{"formula": "monoclinic CsCr2F5", "sg": "C2/m", "xc": "r2SCAN+U", "largest local moment [μ_B]": 3.16, "magnetic polarization J [T]": 0.34, "E(lowest non-FM order) − E(FM) [meV per magnetic atom]": -57}
{"formula": "Ba4MnO5", "sg": "Pmmn", "xc": "r2SCAN+U", "largest local moment [μ_B]": 4.00, "magnetic polarization J [T]": 0.00, "E(lowest non-FM order) − E(FM) [meV per magnetic atom]": -47}
{"formula": "hexagonal ScNi5", "sg": "P6/mmm", "xc": "r²SCAN", "largest local moment [μ_B]": 0.52, "magnetic polarization J [T]": 0.30, "magnitude of the spin polarisation of the Fermi-level density of states [%]": 50, "E(lowest non-FM order) − E(FM) [meV per magnetic atom]": 27}
{"formula": "hexagonal Na6CuF8", "sg": "P-6m2", "xc": "r²SCAN", "largest local moment [μ_B]": 0.74, "magnetic polarization J [T]": 0.00, "E(lowest non-FM order) − E(FM) [meV per magnetic atom]": -1.9}
{"formula": "triclinic Bi2MnGaO6", "sg": "P1", "xc": "r2SCAN+U+rVV10", "largest local moment [μ_B]": 3.32, "magnetic polarization J [T]": 0.38, "E(lowest non-FM order) − E(FM) [meV per magnetic atom]": 3}
{"formula": "hexagonal TaCo3", "sg": "P63/mmc", "xc": "r²SCAN", "largest local moment [μ_B]": 1.10, "magnetic polarization J [T]": 0.00, "magnitude of the spin polarisation of the Fermi-level density of states [%]": 0.0, "E(lowest non-FM order) − E(FM) [meV per magnetic atom]": -5}
{"formula": "orthorhombic Sr2NdFeO5", "sg": "Ima2", "xc": "r2SCAN+U", "remark": "4f moments left out", "largest local moment [μ_B]": 3.66, "magnetic polarization J [T]": 0.00, "E(lowest non-FM order) − E(FM) [meV per magnetic atom]": -8}
{"formula": "Gd2GeBr2", "sg": "P-3m1", "xc": "r2SCAN+rVV10", "largest local moment [μ_B]": 7.04, "magnetic polarization J [T]": 0.00, "E(lowest non-FM order) − E(FM) [meV per magnetic atom]": -14}